Simulation summary

We ran DFT (PBE) on β-HNi and found that its DOS within ~0.2 eV of EF is 0.421 states/eV per atom, its average electron speed at the Fermi level is 4.071 10⁵ m/s, its Drude plasma energy ħω_p averaged over directions is 5.769 eV and its orientationally averaged ρλ figure of merit is 6.907 10⁻¹⁶ Ω m².
We ran DFT (LDA) on AlRu2W (Fm-3m) and found that its DOS within ~0.2 eV of EF is 0.948 states/eV per atom and its average electron speed at the Fermi level is 2.634 10⁵ m/s.